First-principles data

Task: estimate the PET-OMAD-S (machine-learned potential) result for the Va$_\text{Sc}^{0}$ defect (next to 2 C and 3 O) in Sc$_{2}$CO (P-6m2) (32-atom supercell, elemental reference states).
Answer: formation energy 5.7 eV